Computed values

additional C atom in a-TaC, one simulation cell, preferred (lowest-energy) site, with Ta at 2.04, 2.11, 2.23, 2.25, 2.28 Å
functional: r²SCAN
remark: a learned potential made the glass
q<sub>Bader</sub>(C): -1.76 e
approximate partial atomic volume of carbon: 3.9 Å³
largest displacement of any host atom (here C): 0.40 Å

pristine Cu(111), C atom (bonded to 3 H and C; one of 2 alike) of intact adsorbed 3-hexyne, at a coverage of 0.67/nm²
functional: r2SCAN on r2SCAN+rVV10 geometries
Bader atomic charge q(C) in the electronic ground state: -0.03 e
Bader charge of C with the core hole (hole charge included): -1.10 e
Bader electrons gained by the adsorbate upon core-hole creation (overestimates the charge transfer): 0.45